the InSbSe(102) surface (Pm) was studied in DFT (r2SCAN) (remark: may be polar), where its surface energy per unit area equals 0.23 J m-2.
SrBi₂Te₄ (R3̄m) was studied in r2SCAN+rVV10, where its area-normalized exfoliation energy equals 18.2 meV Å⁻² and its exfoliation energy without dispersion correction equals 4.49 meV Å⁻².
Within r2SCAN+rVV10, VTe₂ (C2/m) (remark: the magnetic order is undecided) is found to have a site magnetic moment (max.) of 1.55 μB, a saturation magnetization of 0.20 T, an absolute spin polarisation at the Fermi level of 57 % and an E(lowest non-FM order) − E(FM) of 2 meV per magnetic atom.
Within the study of a defect (r2SCAN, against HSE06's band edges, with one trapped carrier's self-interaction removed), B on C's site in Hf(CN2)2 (Pbcn) is found to have a ΔEf of the defect at midgap under optimal growth conditions for its formation of 2.19 eV.